DFT results

At the r2SCAN on HSE06 geometries level, Si-site Zn in β-Si3N4 (charge 0, spin 1, about Cs symmetry, nucleus: N with 2 Si at 1.73 Å and 1 Zn at 1.99 Å, 3.05 Å from the atom with the most spin) shows a ¹⁴N NQCC of 2.94 MHz and a spin-up minus spin-down electron count in the atom's Voronoi cell of 0.545 electrons. According to PBEsol, polar orthorhombic (Pca21) HfO2 with Al on 3.12% of the cation sites and F on 1.56% of the anion sites (stress-free, one quasi-random Hf31AlO63F cell, uniform polarization reversal through the tetragonal structure) (remark: not checked against measurements; the tetragonal structure is distorted) has an activation barrier for ferroelectric switching of 71.9 meV per formula unit, a reaction energy of polarization switching, E_final − E_initial, without dopant rearrangement of 8.2 meV per formula unit and a half of the polarisation reversal 2P_s along the c-axis of 51.3 μC cm⁻².